Calculated properties

At the HSE06 level, a (110) film of PtCuAl (about 8 Å thick, with Co for the outermost Cu) shows a calculated VBM–CBM gap of 0.00 eV. According to r2SCAN, the (11-20) La2YSc surface (space group R3m) (5.3 Å thick film) has a calculated VBM–CBM gap of 0.00 eV. According to PBEsol, ordered Zr3Se0.5S1.5 (space group Amm2) has a calculated VBM–CBM gap of 0.00 eV. According to PBEsol, Au3Ga2Al (space group Pmmn) has a calculated VBM–CBM gap of 0.00 eV. At the HSE06 level, a (001)-oriented slab of BaIrAs2 (about 11 Å thick, orientation given in the ordered crystal's axes, with cobalt in place of the outermost iridium) shows a calculated VBM–CBM gap of 0.00 eV. According to SCAN+rVV10, the (11-20) ordered In0.5Ga0.5As0.25Sb0.75 surface (space group P3m1) (11.0 Å thick film) has a calculated VBM–CBM gap of 0.66 eV. At the HSE06 level, BeTl2GeTe4 (space group I-42m) shows a calculated VBM–CBM gap of 0.90 eV. At the HISS level, a freestanding sheet of Cu2TeBr6 (space group R-3) (number of layers: 1) shows a calculated VBM–CBM gap of 2.97 eV. At the r2SCAN level, SrBaCaNSb (space group Pmmm) shows a calculated VBM–CBM gap of 0.00 eV. According to HSE12s+SOC, the (100) BaCuGe3 surface (space group I4mm) (4.5 Å thick film) has a calculated VBM–CBM gap of 0.00 eV. According to r2SCAN+rVV10, a freestanding sheet of ZrPt2S2Se4 (space group Cm) (number of layers: 1) has a calculated VBM–CBM gap of 1.10 eV. According to HSE06, the (100) Pb4SnSe2Te3 surface (space group Imm2) (8.9 Å thick film) has a calculated VBM–CBM gap of 1.26 eV. At the r2SCAN level, TiCo2Al (space group Imm2) shows a calculated VBM–CBM gap of 0.00 eV. At the evGW0@PBEsol level, Zn2Al3GaSe8 (space group R-3m) shows a calculated VBM–CBM gap of 1.55 eV. According to HISS, Co4RhNiAl6 (space group Imm2) has a calculated VBM–CBM gap of 0.00 eV. At the LDA level, a freestanding sheet of ordered W0.5Mo0.5S0.5Se1.5 (space group P21/m) (number of layers: 1) shows a calculated VBM–CBM gap of 1.67 eV.